Simulation summary

We ran PET-OMAD-S+D3(BJ) (machine-learned potential) on the (110) surface of ScInN2 (P4/mmm) (4.6 Å film) and found that its surface energy is 1.5 J m-2.

When the (11-20) surface of PtSeTe (#156) (9.8 Å film) is calculated with DFT (PBEsol), the surface energy is 0.9 J m-2.